Formula  Symmetry  Case  Functional  Result
trigonal SnZrS2Te2  P3m1  -  LDA  DOS within ~0.2 eV of E_F 0.265 states/eV per atom
orthorhombic gold difluoride  Cmce  -2% strain applied along the [001] axis  rVV10  DOS within ~0.2 eV of E_F 0.535 states/eV per atom; ΔE vs. the undeformed cell 0.429 meV per atom; σ (uniaxial, tension positive) -0.410 GPa
B2 RuAl  Pm-3m  -  r2SCAN+rVV10  DOS within ~0.2 eV of E_F 0.742 states/eV per atom; mean magnitude of the group velocity on the Fermi surface 5.918 10⁵ m/s
monoclinic Al4Se3S2  C2/m  -  BEEF-vdW  DOS within ~0.2 eV of E_F 0.221 states/eV per atom